amorphous Al₂O₃ with 7.2 OH/nm², reaction O-H* + MoCp2H2 → O-MoH2(C5H5)* + CpH (MoCp2H2 = bis(cyclopentadienyl)dihydridomolybdenum) at a full inhibitor layer of bis(dimethylamino)dimethylsilane (bound by SiMe2(NMe2)2 + H* → SiC4H12N* + C2H7N; 1.8 per nm²), in-plane cell area 1.11 nm², pressure of the gas 10 Pa by transition-state theory on HSE06-D3(BJ)//r2SCAN+rVV10 (remark: not checked against measurements; one patch of a glass that a learned potential made; the slab has a lower form; with estimated vibrations) → Arrhenius activation energy for reaction from the adsorbed state (250 °C) 2.56 eV, common logarithm of the forward reaction rate coefficient (per second, from the adsorbed state) at 250 °C -12.4, log10 of the rate constant of the reverse reaction in s⁻¹ at 250 °C 6.7, log10 of the probability of reaction per gas-surface collision at 250 °C -24.4
Ni₂Si in Pnma, substitutional aluminum on the silicon site (Al_Si) by r²SCAN (remark: not checked against measurements) → E_f − E_f,min for Al sites, Ni-rich limit bounded by zero native defect formation energy 0.00 eV, E_f − E_f,min for Al sites, Si-rich limit bounded by zero native defect formation energy 0.89 eV, ΔE_f relative to the most stable Al site (midpoint chemical potentials) 0.00 eV
gas-phase reaction CoO → Co + O by r2SCAN-D4//PBE0-D3(BJ) (remark: not checked against measurements) → enthalpy change for the reaction at 298 K 435.7 kJ/mol
normal O site near the interface of an amorphous SiO₂ film on amorphous InGaZnO₄ (model 2), 5.7 Å into the amorphous SiO2 from interface 1, total charge +1, reaction: O-H → H on another O, sought towards the channel's middle by HSE (remark: one path at one site in one model; may include a change elsewhere in the stack; not checked against measurements) → E_a (forward) 1.03 eV, backward barrier 1.20 eV, ΔE_rxn -0.17 eV